First-principles data

When Pd replacing Pt (Pd_Pt) (4-fold site) in rhombohedral AlGa₂Pt₄Y [R3̄m] (1-in-16 replacement) is calculated with PBEsol, the density of states within about 0.4 eV of the Fermi level is 0.308 states/eV per atom.

When gamma′-trinickel aluminide (311) [Pm3̄m] (6.4 Å thick layer) is calculated with HSE06 (remark: doubtful: it includes the strain energy of another functional's geometry), the surface energy is 2.22 J/m2.

We ran r2SCAN on monoclinic Hg₂SnCs₂Te₄ (010) [C2/m] (9.4 Å thick layer) and found that its electron affinity is 2.98 eV.

When tetragonal Al₂Co₅Ti₃ (110) [P4/mmm] (8.2 Å thick layer) is calculated with r2SCAN (remark: doubtful), the magnetic moment is 0.21 μB/atom.

We ran DD-RSH-CAM on MgCdZn2Te4 [I-4] and found that its calculated widest gap near the Fermi level is 2.595 eV and its calculated gap between filled and empty levels is 2.595 eV.

We ran HSE06 on hexagonal Sn₃NiRu₂Sc₃ (101̄0) [P6̄2m] (6.4 Å thick layer) and found that its work function is 3.80 eV.

When triclinic HgIn₇P₄As₄ [P1] (pair in the close arrangement) is calculated with r2SCAN-L (remark: doubtful: it includes the strain energy of another functional's geometry), the interaction energy of the pair (negative for attraction) is -0.016 eV.

We ran MACE-MPA-0 (machine-learned potential) on tetragonal Cu₄PdPt₅ [P4/mmm] and found that its volume is 14.2 Å³/atom.

We ran MACE-MPA-0 (machine-learned potential) on a neutral Ar interstitial in CaGe2P2 [R-3m] (35-atom cell, from the pure elements) (remark: doubtful: it includes the strain energy of another functional's geometry) and found that its formation energy is 3.30 eV.

We ran HSE06@PBE on a 2D form of Janus SnSSe (2-layer slab) and found that its calculated smallest direct gap is 1.936 eV.

We ran r2SCAN on the neutral Fe vacancy (V_Fe) in hexagonal Fe₆ZrGe₆ [P6/mmm] (supercell of 39 atoms) (remark: not the ground state) and found that its density of states within about 0.4 eV of the Fermi level is 0.516 states/eV per atom, its spin polarisation near the Fermi level is -14.59 %, its net spin moment of the cell is 37.97 μB and its largest spin moment on one atom is 2.497 μB.

We ran SevenNet-l3i5 (machine-learned potential) on hexagonal AlNb₄GeC₂ [P6̄m2] and found that its formation energy is -0.55 eV/atom.